Calculated properties

We ran r2SCAN on La2Ru2Al2C in C2/m and found that its volume is 20 Å³/atom. We ran r2SCAN on Y₂IrIn₈ in P4/mmm and found that its elastic constant (C11) is 130 GPa, its elastic constant (C12) is 42.7 GPa, its elastic constant (C13) is 48.5 GPa, its elastic constant (C33) is 120 GPa, its elastic constant (C44) is 32.1 GPa and its elastic constant (C66) is 30.9 GPa. We ran r2SCAN on TaRuPt₂ in P4/mmm and found that its colour CIELAB (L*) is 82, its colour CIELAB (a*) is -1, its colour CIELAB (b*) is 1 and its colour CIELAB (C*) is 1. We ran r2SCAN on VFeIr₆ in P4/mmm and found that its nearest neighbours (Ir–Ir) is 2.67 Å, its nearest neighbours (V–Ir) is 2.67 Å and its nearest neighbours (Fe–Ir) is 2.69 Å. We ran r2SCAN on SmAuAl in Pnma and found that its interband ε2 (3 eV) is 8.7 and its interband ε2 (5 eV) is 8.2. We ran r2SCAN on TiV₃W₂ in P3̄m1 and found that its bulk modulus is 216 GPa. We ran r2SCAN on Ce6Mg23Sn in Fm-3m and found that its electrons per atom (filled shells, Ce 5d) is 2.8, its band centre from the Fermi level (filled shells, Ce 5d) is -1.21 eV, its electrons per atom (filled shells, Ce 4f) is 1.1, its band centre from the Fermi level (filled shells, Ce 4f) is -0.49 eV, its electrons per atom (filled shells, Sn 5s) is 1.4 and its band centre from the Fermi level (filled shells, Sn 5s) is -6.80 eV. When Ca5Rh2Sb in I4/mcm is calculated with r2SCAN, the volume is 27 Å³/atom.